Computed values

Task: estimate the DFT (r2SCAN) result for a-Al0.5Hf0.5O0.968N0.521 (remark: a learned potential made the glass).
Answer: DC dielectric constant 17.8

Task: estimate the DFT (r2SCAN) result for amorphous Hf32Te68 oxide (remark: a learned potential made the glass).
Answer: DC dielectric constant 16.8

Q: What does DFT (r2SCAN) give for amorphous 37In2O3-63SnO2 (mol%) (remark: a learned potential made the glass)?
A: The DC dielectric constant is 16.4.

Q: What does DFT (r2SCAN) give for amorphous 40.8Al2O3-52.1SiO2-7HfO2 (mol%) (remark: a learned potential made the glass)?
A: The DC dielectric constant is 6.60.

Q: What does DFT (r2SCAN) give for a-Si52N29C10H9 (ρ = 2.494 g/cm³) (remark: a learned potential made the glass)?
A: The DC dielectric constant is 10.8.

Q: What does DFT (r2SCAN) give for amorphous 41.4ZrO2-14.9La2O3-29.9SiO2-13.8TiO2 (mol%) (remark: a learned potential made the glass)?
A: The DC dielectric constant is 17.7.

Task: estimate the DFT (r2SCAN) result for a-SiO0.959N0.694 (remark: a learned potential made the glass).
Answer: DC dielectric constant 5.37

Q: What does DFT (r2SCAN) give for amorphous Hf35Zr29Al20Ta16 oxide (remark: a learned potential made the glass)?
A: The DC dielectric constant is 19.0.

Q: What does DFT (r2SCAN) give for amorphous 76.7ZnO-7.2In2O3-12.2SnO2-3.9Ga2O3 (mol%) (remark: a learned potential made the glass)?
A: The DC dielectric constant is 14.3.

Task: estimate the DFT (r2SCAN) result for amorphous 50Al2O3-28La2O3-22Nb2O5 (mol%) (remark: a learned potential made the glass).
Answer: DC dielectric constant 15.2

Task: estimate the DFT (r2SCAN) result for amorphous 80ZrO2-20HfO2 (mol%) (remark: a learned potential made the glass).
Answer: DC dielectric constant 22.8

Task: estimate the DFT (r2SCAN) result for amorphous 87SiO2-13B2O3 (mol%) (remark: a learned potential made the glass).
Answer: DC dielectric constant 3.70

Task: estimate the DFT (r2SCAN) result for amorphous 27.6La2O3-50.7HfO2-21.6Al2O3 (mol%) (remark: a learned potential made the glass).
Answer: DC dielectric constant 18.6

Q: What does DFT (r2SCAN) give for a-Ge32Sb12In5Se51 (remark: a learned potential made the glass)?
A: The DC dielectric constant is 21.5.

Q: What does DFT (r2SCAN) give for amorphous 19.4Al2O3-38.7SnO2-32.3ZnO-9.7In2O3 (mol%) (remark: a learned potential made the glass)?
A: The DC dielectric constant is 13.2.

Task: estimate the DFT (r2SCAN) result for amorphous 53.8In2O3-46.2HfO2 (mol%) (remark: a learned potential made the glass).
Answer: DC dielectric constant 17.5